Calculated properties

CdZnGa4O8 [F-43m]; PBEsol; static dielectric constant 12
ZnO [P4<sub>2</sub>/mnm]; PET-OMat-S (machine-learned potential); lowest optical phonon at the zone centre (negative if imaginary) 54.03 cm⁻¹
La<sub>4</sub>Y<sub>2</sub>O<sub>9</sub> [C2/m], biaxially strained by +2% in the (001) plane; PBE; volume 16 Å³/atom
MgCdZnO<sub>3</sub> [P3m1]; MACE-MPA-0 (machine-learned potential); formation energy -1.8 eV/atom